## anatase (TiO₂), complex formed by N at the O position and the H interstitial (N(O)–Hᵢ), charge 0
r2SCAN meta-GGA results
remark: such values missed their lab check, which had only other elements
initial-state Ti 2p BE shift vs. the perfect crystal (avg. of 2 atoms, 2.1 Å from defect center): -0.26 eV
initial-state Ti 2p BE shift vs. pristine bulk (one atom, 2.2 Å from defect center): -0.13 eV
initial-state Ti 2p BE shift vs. pristine bulk (one atom, 3.5 Å from defect center): -0.02 eV

## Ru–I pair (neutral atoms, isolated), lowest electronic state found, relative to the separate atoms
scalar-relativistic r²SCAN results
remark: not checked against measurements
interatomic potential at 0.35 Å: 8839.2 eV
interatomic potential at 0.4 Å: 6098.3 eV
interatomic potential at 0.45 Å: 4405.5 eV
interatomic potential at 0.5 Å: 3278.4 eV
interatomic potential at 0.6 Å: 1872.7 eV
interatomic potential at 0.7 Å: 1079.9 eV

## N3≡Ga• dangling bond near the SiO₂/GaN polar-face interfaces, 0.7 Å into the GaN from interface 1, the Ga face, (0001), of GaN against SiO2, total charge 0, reaction: Ga-H + H′2 → Ga-H′ + HH′
HISS results
remark: one path at one site in one model; an end point may not be fully relaxed; more than one step, with one saddle converged; not checked against measurements
ETS − [E(neutral passivated site) + E(H₂, gas)]: 1.25 eV

## Re substituting for Zr in an isolated β-ZrNCl monolayer
HSE06 hybrid DFT results
remark: depends on the cell's size; such values missed their lab check
(-/2-) CTL above the VBM: 3.44 eV
(-/2-) CTL below the CBM: -0.55 eV
vacuum-referenced (-1/-2) charge transition level: -3.99 eV

## scission of the In-N bond in [In(OH)₃-NH₂]⁻ (a model cluster for InN in alkaline media) by HF₂⁻ in aqueous solution, 3 further explicit waters, etchant at 1 mol/L, a path on which the metal first binds the new group
PBE0-D3(BJ)/SMD//B3LYP-D4 results
remark: this method missed its lab check; continuum solvation is poor at so high a charge; includes the metal's uptake of water; the metal may hold too few waters
Gibbs free energy change from the separated reactants to the product complex at 25 °C: -51.2 kJ/mol

## amorphous oxide with a metal composition of In:Ga:Zn = 4:2:3, metal atom (of those within 4 Å) whose 1s level changes most at an O vacancy (charge +2)
HSE06 ΔSCF on r²SCAN geometries results
remark: not checked against measurements; a learned potential made the glass; without the cell's charged background, about 0.2 eV higher per unit of positive charge; some sites aren't minima in HSE06; some sites include a lasting rearrangement of the glass
Zn 2p XPS binding-energy shift from the element's average in the defect-free film (mean over 11 Zn-occupied sites): 0.50 eV
Zn 2p BE shift vs. the defect-free film's Zn mean (lowest of 11 Zn sites): -0.24 eV
highest Zn 2p core-level shift among 11 Zn sites, relative to the mean Zn 2p binding energy of the defect-free film: 1.15 eV
average Zn 2p binding energy shift of the 3 Zn atoms coordinated by 3 O, with respect to the Zn average in the defect-free film: 0.64 eV
average Zn 2p binding energy shift of the 8 Zn atoms coordinated by 4 O, with respect to the Zn average in the defect-free film: 0.45 eV

## gaseous HfF2Cl, name: chlorodifluorohafnium
ωB97X-D3(BJ) results
Hirshfeld partial charge on hafnium: 0.76 e
Hirshfeld partial charge on each fluorine atom: -0.27 e
Hirshfeld partial charge on chlorine: -0.21 e
Hirshfeld spin population on the Hf atom: 0.96
Hirshfeld spin population on each F atom: 0.01
Hirshfeld spin population on the Cl atom: 0.02

## gaseous W(PF3), name: (trifluorophosphine)tungsten
B2GP-PLYP-D3(BJ)//ωB97X-D3(BJ) results
remark: not checked against measurements; a ground state's spin is unsure; spin-contaminated; lacks the spin-orbit correction
anion vertical detachment energy: 2.17 eV

## wurtzite AlN [No. 186], Mn at the Al position (Mn(Al)), neutral, 4 unpaired electrons, averaged over directions
r²SCAN + T-matrix and Boltzmann transport results
remark: this method missed its lab check; leaves out scattering by the defect's spin or reorientation
κL at room temperature with 1 × 10¹⁷ defects/cm³: 344 W/m·K
300 K lattice thermal conductivity at a defect density of 1E18 cm-3: 335 W/m·K
κL at room temperature with 1 × 10¹⁹ defects/cm³: 283 W/m·K
300 K lattice thermal conductivity at a defect density of 1E20 cm-3: 155 W/m·K
phonon heat conductivity for 1 × 10²¹ defects per cubic centimeter at room temperature: 53.9 W/m·K

## interstitial O in amorphous In-Zn-O with an In/Zn atomic ratio of 1/2, at a site where it rests at charge 0 as a peroxide ion, with O bonded to Zn at 1.97 Å, In at 2.09 Å, and O bonded to Zn at 2.06 Å, Zn at 2.12 Å, Zn at 2.18 Å
HSE06 hybrid DFT results
remark: a learned potential made the glass; not checked against measurements, and a related check on crystals missed; the RPA puts such levels lower in energy; one site in one model
(0/2-) CTL below the CBM: 0.42 eV

## rutile cell of 8 TiO₂ formula units in which silicon replaces 1 of the titanium atoms, (110) film at -2% biaxial strain, space group C2/m, the ideal rutile cell's axes a ≤ b
DFT (PBEsol) results
remark: the same calculation in PBEsol on the r2SCAN+rVV10 structure missed its lab check; for one orientation of the dopants
optical relative permittivity parallel to a: 6.29
high-frequency relative permittivity ε∞ in the b direction: 6.29
optical-frequency dielectric constant for E ∥ c: 7.64

## amorphous In-Ga-Zn oxide (In:Ga:Zn = 2:1:1), O atom (neighbours In at 2.09 Å (which has 5 O), In at 2.12 Å (4 O), In at 2.18 Å (6 O), In at 2.53 Å (6 O); 2.87 Å from the defect) at interstitial H (charge -1; as H on metal; nearest metals In at 1.7 Å, Zn at 2.3 Å, Ga at 3.0 Å, In at 3.4 Å and In at 3.4 Å)
r2SCAN meta-GGA results
remark: such values missed their lab check; a learned potential made the glass; usually not the lowest form at this charge
¹⁷O C_Q: 3.52 MHz
ηQ: 0.33

## rearranged OH-terminated amorphous SiO₂ after adsorption of 1.4 HCl/nm², 1.45 nm² cell
r²SCAN+rVV10 results
remark: a rebuilt layer, which a real surface needn't reach; one patch of a glass that a learned potential made
Bader charge state (average net charge) of newly added Cl attached to 1 Si: -0.78 e
average Cl-Si distance for added Cl with 1 bonded Si neighbors: 2.025 angstrom

## PH₂* dissociation to PH* and H* on the Mo/N termination of β-Mo₂N(001)
harmonic transition-state theory on r²SCAN+rVV10//rev-vdW-DF2 results
remark: the same calculation in rev-vdW-DF2 missed its lab check on barriers; the program warned about an electronic state; the saddle is mainly another motion than the bond's breaking
common logarithm of the rate constant of the back reaction in s⁻¹ per site, at 300 °C and unit coverages: 1.8

## Nb₃Be₂ [No. 127]
r2SCAN meta-GGA results
remark: not checked against measurements
aa component of the squared intraband plasma frequency, (ħω_p,aa)²: 16.3 eV²
c-axis Drude plasma energy squared: 27.5 eV²

## K on W's site in amorphous WN, mean over sites
RPBE on r²SCAN geometries results
remark: not checked against measurements; a learned potential made the glass; only 1 site gave a value; sites were chosen for an easy hop of the host's atom
hopping barrier to a neighbouring vacant W site: 0.28 eV
vacancy-hop activation energy relative to W self-diffusion (migration barrier difference minus binding energy): -0.94 eV

## alpha-Al₂O₃ [No. 167], P at the Al position (P(Al)), charge +1, spin 1/2, about C3 symmetry, nucleus: Al with 6 O at 1.82 to 2.11 Å, 3.42 Å from the atom with the most spin, mean of 3 alike
HSE06 hybrid DFT results
remark: this charge is never the stable one; the isotropic part lacks core polarization
²⁷Al isotropic hyperfine coupling constant: 5.39 MHz
axial part b of the aluminum-27 hyperfine interaction (A∥ = A_iso + 2b): 0.77 MHz

## reaction TiCpCl* → Ti(Cp)* + Cl* on Si-terminated C54-TiSi2(111)
harmonic transition-state theory on r²SCAN+rVV10//rev-vdW-DF2 results
remark: the same calculation in rev-vdW-DF2 missed its lab check on barriers
log10 of the forward rate coefficient in s⁻¹ at 200 °C: 9.6
log10 of the forward rate coefficient in s⁻¹ at 300 °C: 10.2
log10 of the forward rate coefficient in s⁻¹ at 400 °C: 10.6
common logarithm of the rate constant of the back reaction in s⁻¹ per site, at 300 °C and unit coverages: 8.7

## reaction AlH(CH₃)₂I* + ScI₂* → AlH(CH₃)I* + Sc(CH₃)I₂* on the Al/Sc-terminated Al₃Sc(111) surface
optB88-vdW//rev-vdW-DF2 results
remark: the same calculation in rev-vdW-DF2 missed its lab check; close to its periodic image, so may depend on the cell's size; only an estimate, as no saddle converged
activation barrier with respect to the separately adsorbed reactants: 0.25 eV

## CdTe [No. 216], glide on (111) with slip vector 1/2[1-10], in the shuffle set, under 3% compressive strain along the plane's normal, counting the work against that constant stress
HSE06 on r²SCAN geometries results
remark: not checked against measurements
unstable stacking fault energy γ_usf with in-plane relaxation also allowed: 391 mJ/m²

## amorphous SiO₂ with an amorphous ZrO₂ overlayer, Zr atom (bonded to 5 O at 1.98 to 2.16 Å; 0.9 Å into the amorphous ZrO2 from the interface) in a stack
PBEsol ΔSCF on HSE06 geometries results
remark: atoms' shifts narrowly missed their lab check; one small model of the interface
Zr 3d BE shift (reference: mean peak position inside the amorphous ZrO₂ film): 0.21 eV
Zr 3d binding-energy shift in the initial-state approximation, referenced to the mean line inside the amorphous ZrO₂ layer: 0.00 eV
final-state contribution to the Zr 3d core-level shift relative to the mean line inside the amorphous ZrO₂: 0.21 eV

## α-In₂Se₃ monolayer, at +4% biaxial strain, uniform polarization reversal at fixed lattice
r2SCAN meta-GGA results
remark: not checked against measurements
switching barrier: 130.89 meV per 5-atom cell

## clean GaAs(110) slab, intact adsorbed SiMe3(NMe2), coverage 0.74 per nm²
r²SCAN on r²SCAN+rVV10 geometries results
ΔE_vac (adsorbate-covered minus adsorbate-free surface): -1.01 eV

## the gas-phase reaction SiBr2Cl2 → SiBr2Cl + Cl
a collision-limit estimate on CCSD(T)//PBE0-D3(BJ) with Lindemann falloff results
remark: not checked against measurements
decadic logarithm of the maximum rate coefficient in s⁻¹ at 300 °C in 100 Pa of N₂: -23.3

## clean (0001) facet of Ru, reaction C4H9S* → C4H9* + S* at a full inhibitor layer of butanethiol (bound by BuSH → C4H9S* + ½ H2; 5.7 per nm²), 1.57 nm² cell
r²SCAN+rVV10 results
remark: this method missed its lab check on layers' densities and losses; the products may lie far above their lowest places
reaction energy with products adsorbed: 0.30 eV

## bilayer of GaSe-type Ga2SSe (Se-Ga-Ga-S from the bottom) on H-MoTe2 in AbA CbbC stacking, sites lettered from the bottom, anions in capitals, strained to a common lattice
HSE06 on r²SCAN+rVV10 geometries results
remark: not checked against measurements
valence band edge Ev(K) relative to the vacuum above the top surface: -5.444 eV
fraction of the VBM state localized on layer 1 from the bottom: 100 %
fraction of the VBM state localized on layer 2 from the bottom: 0.00 %
conduction band minimum at K relative to the top vacuum level: -4.109 eV
wavefunction weight on layer 1 from the bottom at the conduction band edge Ec: 100 %
wavefunction weight on layer 2 from the bottom at the conduction band edge Ec: 0.00 %

## Ru on Rh(111)-supported pseudomorphic bilayer Cu (one adatom)
transition-state theory on PBEsol results
remark: not checked against measurements; a lower route may have been missed; the added element's arrangement is assumed; the prefactor is assumed, and may be tenfold off
surface-diffusion hop rate per path, lowest-barrier direction, 25 °C: 1.6e+09 s⁻¹
surface-diffusion hop rate per path, lowest-barrier direction, 100 °C: 1.1e+10 s⁻¹
surface-diffusion hop rate per path, lowest-barrier direction, 250 °C: 9.9e+10 s⁻¹
surface-diffusion hop rate per path, lowest-barrier direction, 400 °C: 3.6e+11 s⁻¹

## amorphous InGaZnO₄ with a low mass density of 4.75 g cm⁻³, Zn atom (bonded to 4 O; 3.54 Å from the defect) at interstitial H (charge -1; as a hydroxyl; nearest metals Zn at 2.4 Å, In at 2.6 Å, In at 2.6 Å, In at 2.9 Å and Zn at 3.2 Å)
HSE06 on r²SCAN geometries results
remark: such values missed their lab check; a learned potential made the glass; it may ionize in a larger cell; metals trap two of the electrons, and in HSE06 such forms are almost never as stable as charge +1
⁶⁷Zn quadrupolar coupling constant C_Q: -22.2 MHz

## the gas-phase abstraction Co(acac)2 + H → Co(CH3C(O)CHC(CH2)O)(acac) + H2, acac: acetylacetonate
transition-state theory with Eckart tunneling on ωB97M-V//ωB97X-D3(BJ) results
remark: not checked against measurements
log₁₀ of the second-order rate constant (cm³ molecule⁻¹ s⁻¹) in the infinite-pressure limit at 100 °C: -14.4
log₁₀ of the second-order rate constant (cm³ molecule⁻¹ s⁻¹) in the infinite-pressure limit at 200 °C: -13.6
log₁₀ of the second-order rate constant (cm³ molecule⁻¹ s⁻¹) in the infinite-pressure limit at 300 °C: -13.0
log₁₀ of the second-order rate constant (cm³ molecule⁻¹ s⁻¹) in the infinite-pressure limit at 400 °C: -12.6

## gaseous NHNH, 10 Pa in 100 Pa of N2
unimolecular rate theory on ωB97M(2)//PBE0-D3(BJ) results
remark: the same calculation in ωB97M-V missed its lab check on main-group rates; faster routes may be missing
upper bound on the total one-step unimolecular decomposition rate constant, as log10(k/s⁻¹), at 100 °C: -25.9
upper bound on the total one-step unimolecular decomposition rate constant, as log10(k/s⁻¹), at 200 °C: -18.3
upper bound on the total one-step unimolecular decomposition rate constant, as log10(k/s⁻¹), at 300 °C: -13.4
upper bound on the total one-step unimolecular decomposition rate constant, as log10(k/s⁻¹), at 400 °C: -9.9

## 2H-WSe₂, F at the Se position (F(Se)), with the pure elements as reservoirs
rev-vdW-DF2 with HSE06 band edges results
remark: not checked against measurements
E_form (EF at midgap): -0.44 eV
stable charge state q at midgap EF: 1 e

## antiparallel bilayer of WSi2N4 on MoSi2N4 sliding from AbBcBbA BaAcAaB to AbBcBbA CbBaBbC stacking, sites lettered from the bottom, anions in capitals, strained to a common lattice
DFT-LDA results
remark: not checked against measurements
in-plane lattice parameter a: 2.882 angstrom
electrostatic potential step change (top − bottom, in vacuum): 0.4 mV
out-of-plane 2D switchable polarisation (magnitude of ΔPz/2): 0.002 pC/m
sliding barrier (out of AbBcBbA BaAcAaB stacking): 39.79 meV per unit cell
sliding barrier per area (out of AbBcBbA BaAcAaB stacking): 5.532 meV/Å²
sliding barrier (out of AbBcBbA CbBaBbC stacking): 0.21 meV per unit cell